DFT results

W (Im-3m), ordered alloy with S on 1 of 16 W sites, neutral W15S cell of symmetry P4mm, in tension along [100], other stresses relaxed
functional: r2SCAN
remark: the cell distorts with no load, and only one orientation of that was followed
lateral strain in the [010] direction at 1% elongation: -0.3 %
lateral strain in the [010] direction at 2.5% elongation: -0.7 %
lateral strain in the [010] direction at 5% elongation: -1.3 %
lateral strain in the [010] direction at 7.5% elongation: -1.9 %
lateral strain in the [010] direction at 8.8% elongation: -2.3 %
lateral strain in the [010] direction at 10% elongation: -2.6 %